formula & symmetry & theory & remark & result \\
\hline
ZnCN$_2$ & No. 166 & r2SCAN & doubtful: two programs disagree under PBEsol & 300 K lattice thermal conductivity (LTC) transverse to the c axis 4.259 W/m-K; κ$_{ph}$ ∥ c at 300 K 7.249 W/m-K \\
Sc$_2$GaAl$_2$N$_5$ & No. 166 & PBEsol & doubtful & 300 K lattice thermal conductivity (LTC) transverse to the c axis 11.96 W/m-K \\